Cu<sub>3</sub>Mn(PO<sub>4</sub>)<sub>4</sub> (space group Pm)
functional: r2SCAN+U
electric field gradient V<sub>zz</sub> at Mn: 1.58 ×10²¹ V/m²
electric field gradient asymmetry η at the manganese nucleus: 0.78
size of the Mn NMR quadrupolar coupling C<sub>Q</sub>: 12.6 MHz
highest NQR transition frequency for Mn: 3.45 MHz

gadolinium cobalt germanide (Gd<sub>3</sub>Co<sub>4</sub>Ge<sub>13</sub>) (space group Pm-3n)
functional: DFT (r2SCAN)
net magnetization: 0.0 Bohr magnetons per atom

RuPt<sub>5</sub> intermetallic (space group P4/mmm)
functional: DFT (r2SCAN)
real dielectric function ε<sub>1</sub>(633 nm): -26
absorptive part ε<sub>2</sub> of the complex permittivity for 633 nm light: 25

MnAu intermetallic (space group P4/mmm)
functional: DFT (r2SCAN)
unscreened plasma energy of the conduction electrons: 5.89 eV
smallest principal value of unscreened ħω_p: 5.77 eV
quasi-static Q<sub>LSPR</sub> (−ε<sub>1</sub>/ε<sub>2</sub>) at 633 nm: 0.10
fraction of incident sunlight absorbed by an opaque specimen: 39 %
visible transmittance T<sub>vis</sub> at a film thickness of 10 nm: 35 %
hyperbolic bandwidth: 0.00 eV

yttrium(III) telluride (Y<sub>2</sub>Te<sub>3</sub>) (space group C2/c)
functional: r2SCAN+rVV10
formation energy relative to the convex hull: 31 meV atom⁻¹
energy of cohesion: 4.89 eV atom⁻¹
ρ: 5.38 g/cc
SOC-corrected formation energy: -1.645 eV atom⁻¹

InRhTeO6 (space group P-31c)
functional: r2SCAN + spin-orbit coupling
spin splitting of the valence band: 0.00 meV
valence-band spin-splitting coefficient α: 0.00 eV Å
conduction-band spin splitting: 0.00 meV
spin-splitting coefficient α<sub>CB</sub>: 0.00 eV Å

BaCo<sub>3</sub>(CO<sub>3</sub>)<sub>4</sub> (space group R3)
functional: r2SCAN+U
O 2p orbital occupancy per atom: 4.9
mean energy of the filled oxygen 2p states measured from the valence band edge: -3.83 eV

Y<sub>2</sub>HfCo<sub>2</sub> intermetallic (space group Immm)
functional: DFT (r2SCAN)
average local spin moment of cobalt inside atom-centered spheres: 0.79 μB

FeScO2Br2 (space group Pmm2)
functional: hybrid DFT (HSE06)
magnitude of the largest Fe magnetic moment within atomic spheres: 3.95 μB
magnitude of the largest Br magnetic moment within atomic spheres: 0.19 μB
magnitude of the largest O magnetic moment within atomic spheres: 0.18 μB

C<sub>14</sub>H<sub>22</sub>O<sub>8</sub>P<sub>2</sub>S<sub>2</sub> (space group P-1)
functional: r2SCAN+rVV10
hole effective mass along the a axis: 1.4 m_0
hole effective mass m<sub>h</sub>* at 15° from [010]: 17 m_0

LaRhPtIn (space group P-6m2)
functional: DFT (r2SCAN)
density of states at the Fermi level with spin-orbit coupling: 0.51 per eV per atom

Sr<sub>3</sub>Cu<sub>2</sub>Au<sub>4</sub> intermetallic (space group C2/m)
functional: DFT (r2SCAN)
mean Bader charge on strontium atoms: 1.44 e
mean Bader charge on copper atoms: -0.23 e
mean Bader charge on gold atoms: -0.96 e

Rb<sub>2</sub>TaPo<sub>3</sub>O<sub>12</sub> (space group R-3m)
functional: DFT (r2SCAN)
minimum tantalum–oxygen bond distance d<sub>min</sub>: 1.97 Å
minimum polonium–oxygen bond distance d<sub>min</sub>: 2.05 Å
minimum rubidium–oxygen bond distance d<sub>min</sub>: 3.24 Å

RhH (space group Fm-3m)
functional: DFT (r2SCAN)
unscreened plasma energy of the conduction electrons: 7.19 eV
lowest bulk plasmon energy: 16.87 eV
quasi-static Q<sub>LSPR</sub> (−ε<sub>1</sub>/ε<sub>2</sub>) at 633 nm: 0.65
fraction of incident sunlight absorbed by an opaque specimen: 30 %
visible transmittance T<sub>vis</sub> at a film thickness of 10 nm: 28 %
mean ε2 over 800–2500 nm (interband only, no Drude term): 29

IrFe2Cl8 (space group Cm, #8)
functional: r2SCAN+U+rVV10
minimum iron–chlorine bond distance d<sub>min</sub>: 2.15 Å
minimum iridium–chlorine bond distance d<sub>min</sub>: 2.33 Å

zinc manganese niobium oxide (ZnMn<sub>3</sub>Nb<sub>2</sub>O<sub>9</sub>) (space group P3c1)
functional: r2SCAN+U shifted to the HSE06 gap
ordinary refractive index at 589 nm: 2.28
refractive index n in the crystallographic c direction at λ = 589 nm: 2.16

CoTaTe2 (space group P3m1)
functional: r2SCAN+rVV10
stiffness matrix element C<sub>11</sub>: 168 GPa
stiffness matrix element C<sub>12</sub>: 72.3 GPa
stiffness matrix element C<sub>13</sub>: 11.9 GPa
stiffness matrix element C<sub>33</sub>: 47.0 GPa
stiffness matrix element C<sub>44</sub>: 10.4 GPa
stiffness matrix element C<sub>14</sub>: 1.1 GPa

Nd5Co19B6 (space group P6/mmm)
functional: DFT (r2SCAN)
Nd 5d orbital occupancy per atom: 2.5
E<sub>F</sub>-referenced center of mass of the occupied Nd 5d partial DOS: -2.85 eV
Co 3d orbital occupancy per atom: 7.8
E<sub>F</sub>-referenced center of mass of the occupied Co 3d partial DOS: -2.36 eV
B 2p orbital occupancy per atom: 2.6
E<sub>F</sub>-referenced center of mass of the occupied B 2p partial DOS: -3.92 eV

yttrium magnesium platinum germanide (Y<sub>3</sub>Mg<sub>3</sub>PtGe<sub>2</sub>) (space group P-62m)
functional: DFT (r2SCAN)
intensity reflection coefficient at 450 nm: 52 %
intensity reflection coefficient at 550 nm: 44 %
intensity reflection coefficient at 633 nm: 52 %
intensity reflection coefficient at 650 nm: 52 %

CuNiSbSe3 (space group P212121)
functional: DFT (r2SCAN)
volume per atom: 22 Å^3/atom

Y3Mg3PtAu2 (space group P-62m)
functional: DFT (r2SCAN)
plasma energy: 3.76 eV
root-mean-square Fermi velocity: 3.76 ×10⁵ m/s
ρ<sub>0λ</sub> product: 15.0 ×10⁻¹⁶ Ω m²
min. plasma freq.: 3.04 eV
ω<sub>p</sub>,max: 4.90 eV
ρλ along the most favorable axis: 9.05 ×10⁻¹⁶ Ω m²

strontium copper silver antimonide (SrCuAgSb<sub>2</sub>) (space group I-4m2)
functional: r2SCAN+rVV10
σ<sub>abs</sub>/V for a small spherical nanoparticle in water at λ = 400–700 nm: 12 μm²/μm³
σ<sub>abs</sub>/V for a small spherical nanoparticle in water at λ = 700–1350 nm: 5.5 μm²/μm³

Rb<sub>2</sub>B<sub>2</sub>P<sub>2</sub>O<sub>9</sub> (space group P-1)
functional: DFT (r2SCAN)
valence-band separation E<sub>v1</sub> − E<sub>v2</sub>: 0.07 eV

germanium telluride (GeTe) (space group Cmcm)
functional: r2SCAN+rVV10
conduction-band mass along the layers: 0.088 m_0
DOS effective mass m<sub>d</sub>* of the conduction band: 0.43 m_0
conduction band effective density of states N<sub>c</sub> at 300 K: 7e+18 per cm³
E<sub>CB2</sub> − E<sub>CB1</sub>: 0.20 eV
m<sub>h</sub>: 0.075 m_0
in-plane hole effective mass: 0.050 m_0
expt.: GeTe (R3m): hole mass 0.3 m_e (2e+20 carriers per cm³, density-of-states)

Y<sub>2</sub>MgIr<sub>3</sub>Ga<sub>4</sub> intermetallic (space group P-4m2)
functional: DFT (r2SCAN)
σ<sub>abs</sub>/V for a small spherical nanoparticle in water at λ = 400–700 nm: 20 μm²/μm³
σ<sub>abs</sub>/V for a small spherical nanoparticle in water at λ = 700–1350 nm: 5.2 μm²/μm³

AgTeS2O8 (space group C2/m)
functional: r2SCAN+rVV10
volume per atom: 14 Å^3/atom

CsP2IO8 (space group C2/m)
functional: DFT (r2SCAN)
electric field gradient V<sub>zz</sub> at Cs: -5.80 ×10²¹ V/m²
electric field gradient asymmetry η at the cesium nucleus: 0.54
size of the Cs NMR quadrupolar coupling C<sub>Q</sub>: 0.481 MHz
highest NQR transition frequency for Cs: 0.100 MHz
electric field gradient V<sub>zz</sub> at P: -5.36 ×10²¹ V/m²
electric field gradient asymmetry η at the phosphorus nucleus: 0.09

potassium tin iodide (KSn<sub>2</sub>I<sub>5</sub>) (space group I4/mcm), 119Sn Mössbauer effect
functional: r2SCAN+rVV10
Sn Mössbauer shift δ (w.r.t. CaSnO<sub>3</sub> or SnO<sub>2</sub>): 3.81 mm/s
Sn Mössbauer ΔE<sub>Q</sub>: -0.96 mm/s
electric field gradient V<sub>zz</sub> at Sn: 11.1 ×10²¹ V/m²
electric field gradient asymmetry η at the tin nucleus: 0.54

Mn<sub>2</sub>Ni<sub>3</sub>Zn intermetallic (space group P4/mmm)
functional: DFT (r2SCAN)
electric field gradient V<sub>zz</sub> at Mn: 0.75 ×10²¹ V/m²
electric field gradient asymmetry η at the manganese nucleus: 0.00
size of the Mn NMR quadrupolar coupling C<sub>Q</sub>: 6.01 MHz
highest NQR transition frequency for Mn: 1.80 MHz
electric field gradient V<sub>zz</sub> at Zn: -1.26 ×10²¹ V/m²
electric field gradient asymmetry η at the zinc nucleus: 0.00

Ba<sub>4</sub>SbP<sub>2</sub> (space group I-42d)
functional: r2SCAN+rVV10
minimum barium–phosphorus bond distance d<sub>min</sub>: 3.23 Å
minimum barium–antimony bond distance d<sub>min</sub>: 3.41 Å

Sr2Ni4BiSb3 (space group P-4m2)
functional: DFT (r2SCAN)
volume per atom: 21 Å^3/atom

CuAl (space group Pnma)
functional: DFT (r2SCAN)
density of states at the Fermi level: 0.21 per eV per atom